crystal  symmetry  system  functional  remark  isotropic ¹⁷O hyperfine constant A_iso [MHz]  ¹⁷O anisotropic HFCC A_aniso (A∥ = A_iso + 2A_aniso) [MHz]  ¹⁷O quadrupole coupling constant [MHz]  EFG asymmetry parameter η  net spin within the atom's Voronoi cell [electrons]  site-projected net spin of s character (PAW sphere) [electrons]
HfO2  Pca21  Zr on Hf's site next to Zr on Hf's site, charge -1, spin 1/2, about C1 symmetry, nucleus: O with 2 Hf at 2.11 to 2.12 Å and 2 Zr at 2.20 to 2.26 Å, 2.2 Å from the atom with the most spin  HSE06  the electron may be partly the host's own  -5.81  -6.11  1.25  0.60  0.077  0.001
sapphire (Al2O3)  -  defect pair of oxygen-site fluorine and aluminum-site hafnium (F(O)–Hf(Al)), charge +1, spin 1/2, about C1 symmetry, nucleus: O with 4 Al at 1.83 to 2.01 Å, 3.48 Å from the atom with the most spin  HSE06  -  -17.4  -1.72  2.15  0.59  0.016  0.002